Calculated properties

| Formula | Space group | Case | Functional | Remark | Result |
|---|---|---|---|---|---|
| GaSb | F-43m | Fe on Ga's site at the intrinsic stacking fault on (111), charge 0 | r²SCAN | - | magnetic moment of the iron atom on the lattice site closest to the fault 3.58 μ_B; m_Fe away from the fault (bulk-like site) 3.58 μ_B |
| gaseous SiCl4(NHMe2) | - | name: tetrachloro(dimethylamine)silicon | binary-encounter-Bethe (BEB) theory on Hartree-Fock orbitals with an ωB97M-V threshold | not checked against measurements | total ionisation cross section σ_ion for 100 eV electrons 21.8 Å²; total ionisation cross section σ_ion for 200 eV electrons 17.1 Å²; total ionisation cross section σ_ion for 500 eV electrons 9.86 Å²; total ionisation cross section σ_ion for 1000 eV electrons 5.93 Å² |
| gaseous CoCl(NH2)⁺ | - | quintet, cation of: amidochlorocobalt | ωB97M-V//ωB97X-D3(BJ) | the triplet is spin-contaminated, so the true gap may differ much; a ground state's spin is unsure | triplet–quintet electronic energy gap, E(triplet) − E(quintet) 0.07 eV |
| Cu2Al3 | P-3m1 | - | PBEsol + defect scattering theory | not checked against measurements | dilute-limit residual resistivity increase per at.% of excess Cu, off-stoichiometry accommodated by Cu antisites on the Al 1a sublattice 3.93 uOhm cm; residual resistivity per at.% excess Al in the dilute limit, with Cu vacancies as the compensating defect 6.38 uOhm cm |
| 2H-aluminium nitride | - | Mg(Al), charge -1, atom: Al with 4 N at 1.84 to 1.91 Å, 3.1 Å from the defect | r²SCAN | - | ground-state Bader charge of Al 2.40 e; shift in the QTAIM atomic charge of Al from its value in the defect-free crystal 0.00 e |
| β-phase Si3N4(0001) with surface group densities of 6.0 nm⁻² (NH2) and 6.0 nm⁻² (NH) | - | reaction Hf-N-H* + Ti(NMe2)4 → Hf-N-Ti(NMe2)3* + HNMe2 (next cycle's ligand exchange; following N-H* + HfCl4 → N-HfCl3* + HCl and then N-HfCl3* + NH3 → N-HfCl2(NH2)* + HCl and then N-HfCl2(NH2)* + NH3 → N-HfCl(NH2)2* + HCl and then N-HfCl(NH2)2* + NH3 → N-Hf(NH2)3* + HCl; the grafted Hf is bonded to one N and two NH2 of the surface), 1.50 nm² cell | ωB97M-V//r²SCAN+rVV10 | r2SCAN+rVV10 missed its lab check on barriers | surface reaction barrier from the adsorbed reactant, E_act 0.86 eV; transition-state energy relative to the separated reactants 0.00 eV; Eb,rev referenced to the adsorbed products 0.94 eV; effective energy barrier including the desorption step (largest climb from any state to any later state) 0.86 eV |
| O-vacancy defect near the interface of an amorphous Al2O3 film on amorphous InGa3Zn2O8 | - | 1.9 Å into the amorphous Al2O3 from interface 2, total charge +2, reaction: H in the O vacancy + H on a nearby anion → the vacancy + H2 | r²SCAN + harmonic transition-state theory | one path at one site in one model; only H's modes are counted; no tunnelling; not checked against measurements | kf,H/kf,D at 125 °C 2.4; kf,H/kf,D at 400 °C 1.9; reverse-rate isotope ratio, H over D, at T = 125 °C 1.3; reverse-rate isotope ratio, H over D, at T = 400 °C 1.6 |
| CuAu-ordered Ga₀.₅Al₀.₅As | - | Bi dopant on an Al site, an ordered alloy | r²SCAN | - | Q_Bader(Bi), q = +2 0.61 e; Q_Bader(Bi), q = +1 0.66 e; Q_Bader(Bi), q = 0 0.70 e |
| a-InGaZnO4 (cooling rate 3 K/ps) | - | Ga atom (bonded to 5 O; to 4 O without the defect; 3.99 Å from the defect) at interstitial H (charge -1; as H on metal; nearest metals In at 1.9 Å, Zn at 1.9 Å, Zn at 2.5 Å, In at 3.2 Å and In at 3.3 Å) | r²SCAN | such values missed their lab check; a learned potential made the glass; usually not the lowest form at this charge; includes a lasting rearrangement of the glass | ⁷¹Ga quadrupolar coupling constant C_Q 10.7 MHz; asymmetry parameter η of the electric field gradient tensor 0.29 |
| Si substituting for Co at the Σ9 (221)[1-10] symmetric tilt grain boundary in fluorite CoSi2 | - | one antisite atom per 1.27 nm² | RPBE | not checked against measurements | ΔW_sep per antisite atom (Rice-Wang, negative for embrittlement), antisite atom at its as-cleaved position -0.80 eV |
| M-phase (P21/c) HfO2 (011) film with 8 layers of metal ions and vacuum on both sides | - | with 1 HF taken up on each face per 37 Å² cell | r²SCAN+rVV10 | not checked against measurements; sensitive to the arrangement of H; the k-mesh can miss a band edge | mean ionization potential (IP) of the top and bottom surfaces 7.64 eV; electron affinity χ (two-surface average) 2.95 eV; calculated electronic band gap (counting any surface states) 4.70 eV |
| amorphous In-Ga-Zn oxide (In:Ga:Zn = 1:1:4) | - | O atom (bonded to 2 Ga and 1 Zn; 1.94 Å from the defect) at an O vacancy (charge +2; the missing O was bonded to 1 In, 1 Ga and 2 Zn; nearest metals Ga at 2.0 Å, Zn at 2.1 Å, Zn at 2.6 Å, In at 2.7 Å and Zn at 3.2 Å) | r²SCAN | not checked against measurements; a learned potential made the glass; includes a lasting rearrangement of the glass; without the cell's charged background, about 0.2 eV higher per unit of positive charge; with the core hole its sign may differ | initial-state O 1s core-level binding energy shift relative to the O average in the defect-free film 0.67 eV; initial-state chemical shift of the O 1s XPS binding energy from the same atom's defect-free value 0.66 eV |